{"compound": "InGaZnO4 in a low-density amorphous state at 5.24 g/cm³", "system": "Ga atom (bonded to 4 O; 3.31 Å from the defect) at an O vacancy holding one H (charge +1; as H on metal; the missing O was bonded to 2 Ga and 1 Zn; nearest metals Ga at 1.8 Å, Ga at 1.9 Å, Zn at 2.6 Å, Zn at 3.0 Å and Zn at 3.2 Å)", "method": "HSE06 on r²SCAN geometries", "remark": "such values missed their lab check; a learned potential made the glass", "⁷¹Ga C_Q [MHz]": -5.9}
{"compound": "a-SiO2 (4.1 OH/nm²)", "system": "reaction C4H10O3P* + H2 → BuPO3H2 + H* at a full inhibitor layer of butylphosphonic acid (bound by BuPO3H2 + OH* → PC4H10O3* + H2O; 3.4 per nm²), 1.45 nm² cell, gas at 10 Pa", "method": "transition-state theory on optB88-vdW//r²SCAN+rVV10", "remark": "r2SCAN+rVV10 missed its lab check on layers' densities and losses; one patch of a glass that a learned potential made; the loss may only thin the layer; the slab has a lower form", "lg(r_net / s⁻¹) per site, competing pathways excluded, T = 150 °C": -16.7, "lg(r_net / s⁻¹) per site, competing pathways excluded, T = 250 °C": -12.9, "lg(r_net / s⁻¹) per site, competing pathways excluded, T = 350 °C": -10.7, "lg(r_net / s⁻¹) per site, competing pathways excluded, T = 450 °C": -9.1}